Compound	System	Functional	Remark	Total electron-impact ionization cross section at 100 eV [Å²]	Total electron-impact ionization cross section at 200 eV [Å²]	Total electron-impact ionization cross section at 500 eV [Å²]	Total electron-impact ionization cross section at 1000 eV [Å²]
gaseous CH2(SiH3)2	name: 1,3-disilapropane	binary-encounter-Bethe (BEB) theory on G0W0 levels//ωB97X-D3(BJ)	not checked against measurements	11.1	8.30	4.63	2.75
gaseous WF6(PMe3)	name: hexafluoro(trimethylphosphine)tungsten	binary-encounter-Bethe (BEB) theory on G0W0 levels//ωB97X-D3(BJ)	not checked against measurements	23.3	20.1	12.7	7.92
gaseous BBr3(CO)	name: tribromo(carbonyl)boron	binary-encounter-Bethe (BEB) theory on G0W0 levels//ωB97X-D3(BJ)	not checked against measurements	16.4	12.5	7.13	4.27
gaseous GaCl2(dmae)	name: dichloro(2-dimethylaminoethoxo)gallium	binary-encounter-Bethe (BEB) theory on G0W0 levels//ωB97X-D3(BJ)	not checked against measurements	23.5	19.1	11.5	7.12
gaseous CCl3I	name: trichloroiodomethane	binary-encounter-Bethe (BEB) theory on G0W0 levels//ωB97X-D3(BJ)	not checked against measurements	16.2	12.3	6.94	4.14
gaseous RuOF3	name: trifluorooxoruthenium	binary-encounter-Bethe (BEB) theory on G0W0 levels//ωB97X-D3(BJ)	not checked against measurements	9.53	8.69	5.72	3.64
gaseous AsO2Br	name: bromodioxoarsenic	binary-encounter-Bethe (BEB) theory on G0W0 levels//ωB97X-D3(BJ)	not checked against measurements	9.64	7.82	4.66	2.84
gaseous TaCl4(hfac)	name: tetrachloro(hexafluoroacetylacetonato)tantalum	binary-encounter-Bethe (BEB) theory on Hartree-Fock orbitals with an ωB97M-V threshold	not checked against measurements	28.6	24.6	15.4	9.60
gaseous TaCl4(OiPr)	name: tetrachloro(isopropoxo)tantalum	binary-encounter-Bethe (BEB) theory on G0W0 levels//ωB97X-D3(BJ)	not checked against measurements	27.1	21.3	12.4	7.47
gaseous TiF4(py)	name: tetrafluoro(pyridine)titanium	binary-encounter-Bethe (BEB) theory on G0W0 levels//ωB97X-D3(BJ)	not checked against measurements	20.1	17.3	10.9	6.79
gaseous Si2H6	name: disilane	binary-encounter-Bethe (BEB) theory on G0W0 levels//ωB97X-D3(BJ)	not checked against measurements	8.60	6.27	3.44	2.02
gaseous Si(OMe)3(OEt)	name: ethoxytrimethoxysilane	binary-encounter-Bethe (BEB) theory on G0W0 levels//ωB97X-D3(BJ)	not checked against measurements	24.1	19.7	11.8	7.24
gaseous BS	name: boron monosulfide	binary-encounter-Bethe (BEB) theory on G0W0 levels//ωB97X-D3(BJ)	not checked against measurements	5.24	3.90	2.18	1.29
gaseous AlHMeCl	name: chlorohydrido(methyl)aluminium	binary-encounter-Bethe (BEB) theory on G0W0 levels//ωB97X-D3(BJ)	not checked against measurements	9.51	7.19	4.06	2.42
gaseous YFCl2	name: dichlorofluoroyttrium	binary-encounter-Bethe (BEB) theory on G0W0 levels//ωB97X-D3(BJ)	not checked against measurements	11.8	9.41	5.57	3.38
gaseous PF2Br	name: bromodifluorophosphine	binary-encounter-Bethe (BEB) theory on G0W0 levels//ωB97X-D3(BJ)	not checked against measurements	8.84	7.28	4.43	2.72